Calculated properties

At the DFT (LDA) level, Hf$_{0.5}$Zr$_{0.5}$O$_{2}$:Ti (Pca2₁, Ti on 25% of cation sites) (stress-free, one quasi-random Hf12Zr12Ti8O64 cell, single domain, axis 1 the long one and 3 along the polarization as counted from fluorite) (remark: not checked against measurements) shows an elastic stiffness C$_{44}$ of 82 GPa, an elastic stiffness C$_{55}$ of 82 GPa and an elastic stiffness C$_{66}$ of 126 GPa.
At the DFT-r2SCAN level, polar orthorhombic (Pca21) HfO2 with La on 6.25% of the cation sites and Nb on 6.25% of the cation sites ((001) film at 0% biaxial strain, one quasi-random Hf28La2Nb2O64 cell, single domain, axis 1 the long one and 3 along the polarization as counted from fluorite) (remark: not checked against measurements) shows an elastic stiffness C$_{44}$ of 89 GPa, an elastic stiffness C$_{55}$ of 80 GPa and an elastic stiffness C$_{66}$ of 121 GPa.
According to r2SCAN+rVV10, HfO$_{2}$ in space group Pca2₁ (No. 29) ((111) film at +2% biaxial strain, single domain, axis 1 the long one and 3 along the polarization as counted from fluorite) (remark: not checked against measurements) has an elastic stiffness C$_{44}$ of 92 GPa, an elastic stiffness C$_{55}$ of 79 GPa and an elastic stiffness C$_{66}$ of 124 GPa.
At the DFT (LDA) level, Lu-doped polar orthorhombic Hf$_{0.5}$Zr$_{0.5}$O$_{2}$ (Pca2₁) with Lu on 6.25% of cation sites and charge-compensating vacancies on 1.56% of O sites ((001) film at +2% biaxial strain, one quasi-random Hf15Zr15Lu2O63 cell, single domain, axis 1 the long one and 3 along the polarization as counted from fluorite) (remark: not checked against measurements) shows an elastic stiffness C$_{44}$ of 82 GPa, an elastic stiffness C$_{55}$ of 76 GPa and an elastic stiffness C$_{66}$ of 106 GPa.